Calculated properties

Crystal & Symmetry & System & Theory & Result & experimental value \\
\hline
HgLi$_{2}$GeS$_{2}$Se$_{2}$ & Fmm2 & with the lattice vectors of Li$_{2}$HgSiS$_{2}$Se$_{2}$ & PET-MAD-S 1.6 (machine-learned potential) & bulk modulus B 44 GPa & - \\
VGaO$_{4}$ & Cmcm & +1.5% axial strain along [100] at fixed cross-section & PET-OMat-S+D3(BJ) (machine-learned potential) & total energy per atom referenced to zero strain 2.017 meV per atom; uniaxial normal stress (compression negative) 3.618 GPa & - \\
InAu$_{6}$Ag$_{2}$Sb & C2 & - & HSE06 & calculated band gap 0.00 eV & - \\
epsilon-Fe$_{3}$Ge & - & - & MS-PBEl & magnetic moment 1.65 Bohr magnetons per atom & saturation moment per atom = 1.65 μB (hexagonal D0_19 (ε), 0 K) \\
InNiCo$_{2}$ & P4/mmm & - & r2SCAN & DOS near E$_{F}$ (about ±0.2 eV) 0.731 states/eV per atom; average Fermi velocity 2.691 10⁵ m/s; electron spin polarization in an energy window around E$_{F}$ -42.70 %; highest spin moment of any atom 1.853 μ_B & - \\
AlAuAg & Cmmm & - & PBEsol & average volume per atom 16.0 Å³ per atom & - \\
K3NaAu2As2 & Pm & at 8 GPa & B3LYP & calculated band gap 1.56 eV & - \\
ScLaCd$_{6}$ & P4/mmm & +1.6% equibiaxial strain in (001) & HSE06 & DOS near E$_{F}$ (about ±0.2 eV) 0.312 states/eV per atom & - \\
WMnPbO$_{6}$ & P312 & ↑↓↑↓ spin order & PBEsol & calculated band gap 1.09 eV & - \\
spinel Ga$_{2}$CdO$_{4}$ & - & pressurized to 4 GPa & G0W0+BSE & n(589 nm) with excitonic effects 2.131 & - \\
TaZr$_{3}$Se$_{8}$ & R-3m & - & rVV10+SOC & DOS near E$_{F}$ (about ±0.4 eV) 0.350 states/eV per atom & - \\
SrMgHg2In2 & P-3m1 & on the lattice of SrMgAg2In2 & r2SCAN & ⟨d$_{NN}$⟩ 2.944 angstrom; mean Hg-site bond distance (CN = 7) 3.027 angstrom & - \\